DFT results

| Crystal | Space group | Case | Method | Result |
|---|---|---|---|---|
| N₃Y₂Zr₂ | No. 12 | - | r2SCAN | bulk modulus 158 GPa |
| Cu₇Ni₂ | No. 189 | - | PBEsol | formation energy 0.06 eV per atom |
| Al₃Zr₂ | No. 83 | (110) slab, 14.0 Å thick film | HSE06 | work function 3.59 eV |
| CoIn₂ | No. 140 | (101) slab, 8.4 Å thick film | TASK | work function 4.11 eV |